{"formula": "cubic diamond (carbon)", "case": "H interstitial, charge 0, D3d symmetry, local vibrational mode: the only one", "xc": "PBEsol at r²SCAN's lattice", "remark": "rough, as the stretch pulls hard on its neighbours", "harmonic vibrational wavenumber [cm-1]": 2819}
{"formula": "(104) symmetric tilt boundary with tilt axis [010] in C11b MoSi₂", "xc": "LAK + Landauer transport", "remark": "the same calculation in r2SCAN missed its lab check on pure metals' clean boundaries; sensitive to the cell, as the crystal has few channels", "specific resistance (resistance × area) [fΩ m²]": 16.4, "⟨R⟩, average electron reflection probability [%]": 66.3, "area-normalised Landauer conductance, G/A [×10¹⁵ S/m²]": 0.04039}